First-principles data

At the PBE0-D3(BJ) on r2SCAN+rVV10 geometries level, the reaction P=O + HF → P(F)-OH of one molecule with one P=O bond in phosphosilicate glass (P/Si molar ratio 0.125, simulated as Si32P4O74) (at one 1.45 Å bond picked as typical, with the attacked P bonded to O at 1.45, O at 1.57, O at 1.57 and O at 1.58 Å, and the double bond's O to 1 P) (remark: the glass is a bond-switching model) shows a calculated gap of the cell at Γ (before the molecule comes) of 7.93 eV, a calculated gap of the cell at Γ (with the molecule beside it, before it reacts) of 7.90 eV, a calculated gap of the cell at Γ (at the transition state) of 7.86 eV and a calculated gap of the cell at Γ (in the product) of 7.89 eV.

At the PBE0-D3(BJ) on r2SCAN+rVV10 geometries level, the reaction Si-O + HF → Si-F + H-O of one molecule with one Si-O bond in glassy MgSiO3 (at one 1.7 Å bond picked as typical, with the attacked Si bonded to 4 O, and the leaving O to 2 Si and 1 Mg at angles of 110° and 111° to the bond) (remark: a learned potential made the glass) shows a calculated gap of the cell at Γ (before the molecule comes) of 6.18 eV, a calculated gap of the cell at Γ (with the molecule beside it, before it reacts) of 6.22 eV and a calculated gap of the cell at Γ (at the transition state) of 6.22 eV.

According to PBE0-D3(BJ) on r2SCAN+rVV10 geometries, the reaction Si-Si + HF → Si-F + H-Si of one molecule with one Si-Si bond in amorphous SiOₓ with x = 1.5 (modelled as Si44O66) (at one 2.42 Å bond picked for a low transition state, with the attacked Si bonded to 2 O and 2 Si, and the leaving Si to 2 O and 2 Si at angles of 101°, 105° and 125° to the bond) (remark: the glass is a bond-switching model) has a calculated gap of the cell at Γ (before the molecule comes) of 4.65 eV, a calculated gap of the cell at Γ (with the molecule beside it, before it reacts) of 4.64 eV, a calculated gap of the cell at Γ (at the transition state) of 4.89 eV and a calculated gap of the cell at Γ (in the product) of 4.87 eV.

At the PBE0-D3(BJ) on r2SCAN+rVV10 geometries level, the reaction Ta-O + H2O → Ta-OH + H-O of one molecule with one Ta-O bond in glassy Ta2O5 (at one 1.81 Å bond picked as typical, with the attacked Ta bonded to 5 O, and the leaving O to 2 Ta at an angle of 141° to the bond) (remark: a learned potential made the glass; the attacked bond doesn't fully break) shows a calculated gap of the cell at Γ (at the transition state) of 5.50 eV and a calculated gap of the cell at Γ (in the product) of 5.55 eV.

According to PBE0-D3(BJ) on r2SCAN+rVV10 geometries, the reaction Si-H + HF → Si-F + H2 of one molecule with one Si-H bond in non-crystalline SiCN hydrogenated to 39 at.% H (cell formula Si36N22C28H54) (at one 1.47 Å bond picked as typical, with the attacked Si bonded to 1 H and 3 N, and the leaving H to 1 Si) (remark: the glass is a bond-switching model) has a calculated gap of the cell at Γ (before the molecule comes) of 5.49 eV, a calculated gap of the cell at Γ (with the molecule beside it, before it reacts) of 5.54 eV, a calculated gap of the cell at Γ (at the transition state) of 5.42 eV and a calculated gap of the cell at Γ (in the product) of 5.53 eV.

At the r2SCAN+rVV10 level, the reaction Si-H + HF → Si-F + H2 of one molecule with one Si-H bond in amorphous Si:H at 10 at.% H concentration (cell composition H12Si108) (at one 1.49 Å bond picked for a low transition state, with the attacked Si bonded to H at 1.49, H at 1.49, Si at 2.30 and Si at 2.30 Å, and the leaving H to Si at 1.49 Å, the 1st of 2 such) (remark: a learned potential made the glass) shows a calculated gap of the cell at Γ (before the molecule comes) of 1.25 eV, a calculated gap of the cell at Γ (with the molecule beside it, before it reacts) of 1.25 eV and a calculated gap of the cell at Γ (in the product) of 1.24 eV.

At the PBE0-D3(BJ) on r2SCAN+rVV10 geometries level, the reaction Si-N + NH3 → Si-NH2 + H-N of one molecule with one Si-N bond in non-crystalline SiCN hydrogenated to 21 at.% H (cell formula Si46N32C26H28) (at one 1.79 Å bond picked for a low transition state and for a low product, with the attacked Si bonded to 1 H and 3 N, and the leaving N to 3 Si at angles of 89° and 120° to the bond) (remark: the glass is a bond-switching model; this glass's gap and easiest reactions may be those of defects) shows a calculated gap of the cell at Γ (before the molecule comes) of 3.19 eV and a calculated gap of the cell at Γ (with the molecule beside it, before it reacts) of 3.12 eV.

According to PBE0-D3(BJ) on r2SCAN+rVV10 geometries, the reaction Al-O + HF → Al-F + H-O of one molecule with one Al-O bond in amorphous Al2O3 (at one 1.79 Å bond picked as typical, with the attacked Al bonded to 4 O, and the leaving O to 3 Al at angles of 125° and 134° to the bond) (remark: a learned potential made the glass; the molecule falls apart with no barrier; the attacked bond doesn't fully break) has a calculated gap of the cell at Γ (in the product) of 6.41 eV.

At the PBE0-D3(BJ) on r2SCAN+rVV10 geometries level, the reaction Hf-O + H2O → Hf-OH + H-O of one molecule with one Hf-O bond in glassy HfAl2O5 (at one 2.07 Å bond picked for a low transition state, with the attacked Hf bonded to 7 O, and the leaving O to 2 Al and 1 Hf at angles of 103° and 104° to the bond) (remark: a learned potential made the glass) shows a calculated gap of the cell at Γ (before the molecule comes) of 6.57 eV and a calculated gap of the cell at Γ (with the molecule beside it, before it reacts) of 6.70 eV.

According to PBE0-D3(BJ) on r2SCAN+rVV10 geometries, the reaction P-O + HF → P-F + H-O of one molecule with one P-O bond in borophosphosilicate glass with a 3:2:14 molar ratio of boron to phosphorus to silicon (model composition Si28B6P4O75) (at one 1.57 Å bond picked as typical, with the attacked P bonded to 4 O, and the leaving O to 1 P and 1 Si at an angle of 134° to the bond) (remark: the glass is a bond-switching model; the highest of 2 saddles; the H passes by way of another atom; a higher saddle may lie on the way) has a calculated gap of the cell at Γ (at the transition state) of 7.47 eV.

At the r2SCAN+rVV10 level, the reaction Zr-O + H2O → Zr-OH + H-O of one molecule with one Zr-O bond in glassy ZrO2 (at one 2.05 Å bond picked as typical, with the attacked Zr bonded to 7 O, and the leaving O to 3 Zr at angles of 98° and 140° to the bond) (remark: a learned potential made the glass; the attacked bond doesn't fully break) shows a calculated gap of the cell at Γ (at the transition state) of 4.05 eV and a calculated gap of the cell at Γ (in the product) of 4.03 eV.

At the r2SCAN+rVV10 level, the reaction Si-H + H2O → Si-OH + H2 of one molecule with one Si-H bond in Si44N62H26 supercell representing amorphous SiN:H with 20 at% H (at one 1.48 Å bond picked as typical, with the attacked Si bonded to H at 1.48, N at 1.74, N at 1.75 and N at 1.78 Å, and the leaving H to 1 Si) (remark: the glass is a bond-switching model) shows a calculated gap of the cell at Γ (before the molecule comes) of 3.54 eV, a calculated gap of the cell at Γ (with the molecule beside it, before it reacts) of 3.54 eV, a calculated gap of the cell at Γ (at the transition state) of 3.55 eV and a calculated gap of the cell at Γ (in the product) of 3.54 eV.

According to PBE0-D3(BJ) on r2SCAN+rVV10 geometries, the reaction Si-H + H2O → Si-OH + H2 of one molecule with one Si-H bond in amorphous SiC:H with a hydrogen content of 42 at.% (simulation cell Si40C44H60) (at one 1.48 Å bond picked as typical, with the attacked Si bonded to H at 1.48, C at 1.87, C at 1.89 and C at 1.90 Å, and the leaving H to 1 Si) (remark: the glass is a bond-switching model) has a calculated gap of the cell at Γ (before the molecule comes) of 4.57 eV, a calculated gap of the cell at Γ (with the molecule beside it, before it reacts) of 4.56 eV, a calculated gap of the cell at Γ (at the transition state) of 3.89 eV and a calculated gap of the cell at Γ (in the product) of 4.59 eV.

At the PBE0-D3(BJ) on r2SCAN+rVV10 geometries level, the reaction Al-N + HCl → Al-Cl + H-N of one molecule with one Al-N bond in glassy AlN (at one 1.92 Å bond picked as typical, with the attacked Al bonded to 4 N, and the leaving N to 4 Al at angles of 102°, 106° and 124° to the bond) (remark: a learned potential made the glass) shows a calculated gap of the cell at Γ (before the molecule comes) of 4.45 eV.

According to PBE0-D3(BJ) on r2SCAN+rVV10 geometries, the reaction Si-CH3 + H2 → Si-H + CH4 of one molecule with one Si-CH3 bond in Si30C10O55H30 model of organosilicate glass (SiCOH) with a methyl-to-silicon ratio of 1:3 (at one 1.83 Å bond picked for a low product, with the attacked Si bonded to 3 O and 1 C, and the leaving C to 3 H and 1 Si at angles of 110°, 111° and 112° to the bond) (remark: the glass is a bond-switching model) has a calculated gap of the cell at Γ (before the molecule comes) of 8.00 eV, a calculated gap of the cell at Γ (with the molecule beside it, before it reacts) of 8.02 eV, a calculated gap of the cell at Γ (at the transition state) of 6.28 eV and a calculated gap of the cell at Γ (in the product) of 8.10 eV.

According to PBE0-D3(BJ) on r2SCAN+rVV10 geometries, the reaction Si-C + HF → Si-F + H-C of one molecule with one Si-C bond in a-SiOC (9 at.% C, H-free, Si42C10O64 supercell) (at one 1.97 Å bond picked for a low transition state, with the attacked Si bonded to 2 O and 2 C, and the leaving C to 4 Si at angles of 84°, 104° and 129° to the bond) (remark: the glass is a bond-switching model) has a calculated gap of the cell at Γ (before the molecule comes) of 6.84 eV, a calculated gap of the cell at Γ (with the molecule beside it, before it reacts) of 6.81 eV, a calculated gap of the cell at Γ (at the transition state) of 6.79 eV and a calculated gap of the cell at Γ (in the product) of 6.78 eV.

According to PBE0-D3(BJ) on r2SCAN+rVV10 geometries, the reaction Si-O + NH3 → Si-NH2 + H-O of one molecule with one Si-O bond in bond-switch-generated a-SiO2 of normal density (at one 1.61 Å bond picked as typical, with the attacked Si bonded to 4 O, and the leaving O to 2 Si at an angle of 132° to the bond) (remark: the glass is a bond-switching model; the attacked bond doesn't fully break) has a calculated gap of the cell at Γ (at the transition state) of 7.10 eV and a calculated gap of the cell at Γ (in the product) of 6.48 eV.

At the r2SCAN+rVV10 level, the reaction Hf-O + H2 → Hf-H + H-O of one molecule with one Hf-O bond in glassy HfSiO4 (at one 2.06 Å bond picked as typical, with the attacked Hf bonded to 6 O, and the leaving O to 3 Hf at angles of 111° and 115° to the bond) (remark: a learned potential made the glass; the attacked bond doesn't fully break) shows a calculated gap of the cell at Γ (at the transition state) of 3.30 eV and a calculated gap of the cell at Γ (in the product) of 3.73 eV.

At the PBE0-D3(BJ) on r2SCAN+rVV10 geometries level, the reaction Ti-O + HF → Ti-F + H-O of one molecule with one Ti-O bond in glassy TiO2 (at one 1.78 Å bond picked for a low transition state, with the attacked Ti bonded to 5 O, and the leaving O to 2 Ti at an angle of 131° to the bond) (remark: a learned potential made the glass; the attacked bond doesn't fully break) shows a calculated gap of the cell at Γ (at the transition state) of 4.96 eV and a calculated gap of the cell at Γ (in the product) of 4.90 eV.

According to PBE0-D3(BJ) on r2SCAN+rVV10 geometries, the reaction Ga-O + HF → Ga-F + H-O of one molecule with one Ga-O bond in amorphous InGaZnO4 (at one 1.84 Å bond picked for a low transition state, with the attacked Ga bonded to 4 O, and the leaving O to 3 Ga at angles of 114° and 152° to the bond) (remark: a learned potential made the glass; the molecule falls apart with no barrier; the attacked bond doesn't fully break) has a calculated gap of the cell at Γ (in the product) of 3.37 eV.

According to PBE0-D3(BJ) on r2SCAN+rVV10 geometries, the reaction Si-O + HBr → Si-Br + H-O of one molecule with one Si-O bond in methyl-terminated OSG (SiCOH) with Me/Si = 1.0 (Si22C22O33H66 cell) (at one 1.64 Å bond picked for a low transition state, with the attacked Si bonded to O at 1.61, O at 1.64, O at 1.64 and C at 1.84 Å, and the leaving O to 2 Si at an angle of 127° to the bond) (remark: the glass is a bond-switching model) has a calculated gap of the cell at Γ (before the molecule comes) of 7.60 eV, a calculated gap of the cell at Γ (with the molecule beside it, before it reacts) of 7.72 eV, a calculated gap of the cell at Γ (at the transition state) of 6.94 eV and a calculated gap of the cell at Γ (in the product) of 7.67 eV.

According to PBE0-D3(BJ) on r2SCAN+rVV10 geometries, the reaction Si-Si + H2O → Si-OH + H-Si of one molecule with one Si-Si bond in amorphous Si52N56H16 (a model of Si-rich SiN:H at 13 at.% H concentration) (at one 2.5 Å bond picked as typical, with the attacked Si bonded to 3 N and 1 Si, and the leaving Si to 3 N and 1 Si at angles of 81°, 109° and 133° to the bond) (remark: the glass is a bond-switching model; the attacked bond doesn't fully break) has a calculated gap of the cell at Γ (at the transition state) of 4.20 eV and a calculated gap of the cell at Γ (in the product) of 4.13 eV.

According to PBE0-D3(BJ) on r2SCAN+rVV10 geometries, the reaction Si-O + H2O → Si-OH + H-O of one molecule with one Si-O bond in glassy Zn2SiO4 (at one 1.6 Å bond picked for a low transition state, with the attacked Si bonded to 4 O, and the leaving O to 1 Si and 1 Zn at an angle of 109° to the bond) (remark: a learned potential made the glass; the highest of 2 saddles) has a calculated gap of the cell at Γ (at the transition state) of 4.90 eV.

According to PBE0-D3(BJ) on r2SCAN+rVV10 geometries, the reaction Si-N + NH3 → Si-NH2 + H-N of one molecule with one Si-N bond in amorphous Si2N2O (at one 1.69 Å bond picked as typical, with the attacked Si bonded to 1 O and 3 N, and the leaving N to 3 Si at angles of 90° and 156° to the bond) (remark: a learned potential made the glass) has a calculated gap of the cell at Γ (before the molecule comes) of 4.96 eV and a calculated gap of the cell at Γ (with the molecule beside it, before it reacts) of 5.01 eV.